At the r²SCAN+rVV10 level, orthorhombic ordered InSb$_{0.75}$P$_{0.25}$ (Pmm2, No. 25) shows an ε′(633 nm) of 16 and an imaginary part of the relative permittivity at 633 nm of 12.

At the DFT (r2SCAN) level, tetragonal Ti$_2$IrPt (P4/mmm, No. 123) shows an ε′(633 nm) of 4.2 and an imaginary part of the relative permittivity at 633 nm of 34.

According to DFT (r2SCAN), cubic Zr$_3$Ni$_6$Zn$_2$ (Im-3m, No. 229) has an ε′(633 nm) of -9.1 and an imaginary part of the relative permittivity at 633 nm of 31.

At the DFT (r2SCAN) level, AgPdSe2 (R-3m) shows an ε′(633 nm) of -16 and an imaginary part of the relative permittivity at 633 nm of 16.

At the DFT (r2SCAN) level, YbAg3Al2 (Cmmm) shows an ε′(633 nm) of -5.0 and an imaginary part of the relative permittivity at 633 nm of 11.

According to r²SCAN+rVV10, monoclinic Ba$_3$Au$_4$As$_4$ (C2/m, No. 12) has an ε′(633 nm) of 4.8 and an imaginary part of the relative permittivity at 633 nm of 16.

At the DFT (r2SCAN) level, orthorhombic HfGaSi (Cmcm, No. 63) shows an ε′(633 nm) of 9.7 and an imaginary part of the relative permittivity at 633 nm of 17.

According to DFT (r2SCAN), monoclinic Mg$_2$Ag$_5$ (C2/c, No. 15) has an ε′(633 nm) of -22 and an imaginary part of the relative permittivity at 633 nm of 5.1.

At the DFT (r2SCAN) level, orthorhombic LaNi (Cmcm, No. 63) shows an ε′(633 nm) of -2.3 and an imaginary part of the relative permittivity at 633 nm of 24.

At the DFT (r2SCAN) level, monoclinic Nb$_2$RuPt$_6$ (C2/m, No. 12) shows an ε′(633 nm) of 1.3 and an imaginary part of the relative permittivity at 633 nm of 31.

According to DFT (r2SCAN), hexagonal ZnGa$_6$Al$_2$ (P-6m2, No. 187) has an ε′(633 nm) of -59 and an imaginary part of the relative permittivity at 633 nm of 13.

At the DFT (r2SCAN) level, orthorhombic Ag$_5$Se$_2$S (Imm2, No. 44) shows an ε′(633 nm) of 6.7 and an imaginary part of the relative permittivity at 633 nm of 3.2.

At the DFT (r2SCAN) level, WMoRu6 (P-6m2) shows an ε′(633 nm) of 7.7 and an imaginary part of the relative permittivity at 633 nm of 42.

At the DFT (r2SCAN) level, tetragonal Sr$_2$ScPt$_3$As$_4$ (P-4m2, No. 115) shows an ε′(633 nm) of 6.1 and an imaginary part of the relative permittivity at 633 nm of 9.7.

According to DFT (r2SCAN), hexagonal Th$_7$Co$_3$ (P6$_3$mc, No. 186) has an ε′(633 nm) of -15 and an imaginary part of the relative permittivity at 633 nm of 29.

At the DFT (r2SCAN) level, tetragonal Sr$_3$Ag$_2$ (P4/mbm, No. 127) shows an ε′(633 nm) of -8.0 and an imaginary part of the relative permittivity at 633 nm of 7.8.